{"formula": "D1a Ni₄W", "xc": "MACE-MPA-0 (machine-learned potential)", "formation energy per atom [eV atom⁻¹]": -0.1}
{"formula": "ZrTiO4", "sg": "I-4m2", "xc": "GGA-PBE", "formation energy per atom [eV atom⁻¹]": -3.2, "measured": "ZrTiO4 (Pbcn): formation enthalpy = -2024.1 kJ/mol (298 K)"}